First-principles data

stannic selenide in R-3m, rhombohedral by LDA -> lowest optical phonon frequency at Γ (imaginary shown as negative) 103.0 cm⁻¹
NbMoN in Pmn21, orthorhombic by PBEsol -> DOS near EF (about ±0.2 eV) 0.659 states/eV per atom, isotropic shear modulus μ (Hill approximation) 138.0 GPa, Hill-averaged Young's modulus 357.9 GPa, direction-averaged ωp 5.169 eV, ⟨ρλ⟩ (orientational average) 8.526 10⁻¹⁶ Ω m², ν (Hill average) 0.297